{"compound": "Ta3Mo5", "space_group": "Immm", "method": "r²SCAN, for the best-conducting or the mean polarisation", "remark": "above a zero of ε1 at 2.03 eV that is too damped to count", "lowest plasmon resonance energy (max-conductivity or avg. polarization) [eV]": 11.33}
{"compound": "CdAsP", "space_group": "#33", "system": "temperature: 300", "method": "r2SCAN", "r2SCAN-BTE phonon thermal conductivity at 300 K, maximised over all directions [W/(m·K)]": 6.52, "directionally averaged lattice thermal conductivity κl at 300 K for a monoisotopic composition (Peierls–Boltzmann equation, r2SCAN) [W/(m·K)]": 6.22, "four-phonon contribution to the total scattering rate of heat-carrying phonons at 300 K (BTE, r2SCAN) [%]": 9.2, "phonon MFP at 50% of cumulative κL at 300 K from the Boltzmann transport equation with r2SCAN [nm]": 271.8, "κL along a at 300 K (BTE, r2SCAN) [W/(m·K)]": 6.49, "BTE-calculated b-direction phonon thermal conductivity κph at 300 K in r2SCAN [W/(m·K)]": 5.44}
{"compound": "Be4WO7", "space_group": "F-43m", "method": "r2SCAN", "bulk modulus K [GPa]": 214}
{"compound": "K₆Co₂O₅", "space_group": "#136", "method": "r²SCAN+U", "calculated direct gap Eg^dir [eV]": 2.04}
{"compound": "Mg2ZnBN3", "space_group": "P63/mmc", "method": "r2SCAN", "volume per atom [A^3/atom]": 12.1}
{"compound": "Y₅Au₂ (001) surface", "space_group": "#15", "method": "r2SCAN", "surface energy γ [J m⁻²]": 1.15}
{"compound": "ScFeB4", "space_group": "Pbam", "method": "r2SCAN", "formation enthalpy [eV atom⁻¹]": -0.64}
{"compound": "MoAs", "space_group": "#187", "method": "r2SCAN", "bulk modulus K [GPa]": 196}
{"compound": "D022 TiAl3", "space_group": "I4/mmm", "system": "(101) surface", "method": "r2SCAN", "WF [eV]": 4.38}
{"compound": "Li2ZnGeTe4", "space_group": "I-4", "method": "r²SCAN's bands fitted to HSE06's (with spin-orbit coupling)", "HSE06+SOC band gap of the bands used [eV]": 1.44}
{"compound": "Y₂Zn₂Te (0001) surface", "space_group": "#187", "method": "r²SCAN+rVV10", "WF [eV]": 4.39}
{"compound": "La₂Pt₃Si₅", "space_group": "#72", "method": "r2SCAN", "minimum over directions of the r2SCAN phonon-limited resistivity ρ at 300 K [μΩ-cm]": 34.64}
{"compound": "La₂InO (150) surface", "space_group": "#63", "method": "r2SCAN", "surface energy γ [J m⁻²]": 0.73}
{"compound": "ScAlCO", "space_group": "R-3m", "method": "r2SCAN", "crystal density [g/cm³]": 3.58, "energy relative to competing phases [meV/atom]": 15, "E_coh per atom [eV atom⁻¹]": 6.43}
{"compound": "Li₂SnSe₃", "space_group": "#9", "method": "HSE06", "calculated band gap [eV]": 2.17}
{"compound": "Ti₂SnO₆", "space_group": "#162", "system": "gap: HSE06, wavelength: 589, thickness: 500", "method": "an independent-particle absorption spectrum (r²SCAN, shifted to HSE06's gap)", "calculated absorption onset relative to the band gap [eV]": 0.70, "n(589 nm)": 2.35, "birefringence at 589 nm": 0.158}